Calculated properties

Ni6 Pt2 W1 [P-1] was studied in r2SCAN meta-GGA, where its mean Bader atomic volume of tungsten equals 13.0 Å³, its mean Bader atomic volume of nickel equals 10.6 Å³ and its mean Bader atomic volume of platinum equals 16.4 Å³.